{"compound": "(0001)-oriented α-Al2O3 with its surface hydroxylated to 15.3 bridging OH per nm²", "system": "surface O atom (bonded to H and 2 Al, and to Hf of the adsorbate; donating 2 H bonds to O; level with the adsorbate-free surface's top heavy atom; one of 2 alike) beside the adsorbed product of the step O-H* + Hf(NEtMe)4 → O-Hf(NEtMe)3* + HNEtMe, adsorbate coverage of 0.73 per nm²", "method": "r2SCAN+rVV10", "remark": "the product may have lower forms", "bond length O-H [Å]": 0.98, "shortest bond length O-Al [Å]": 1.84, "longest bond length O-Al [Å]": 2.04, "bond length O-Hf (to the adsorbate) [Å]": 2.32, "shortest hydrogen-bond length from H to its acceptor (donated to O) [Å]": 1.98}
{"compound": "OH-terminated Si(111) (one OH per surface Si atom)", "system": "surface O atom (bonded to H and Si, and to Hf of the adsorbate; level with the adsorbate-free surface's top heavy atom; one of 2 alike) beside intact adsorbed HfCl4, adsorbate coverage of 0.87 per nm²", "method": "r2SCAN+rVV10", "remark": "an idealized termination", "bond length O-H [Å]": 0.97, "bond length O-Si [Å]": 1.74, "bond length O-Hf (to the adsorbate) [Å]": 2.32}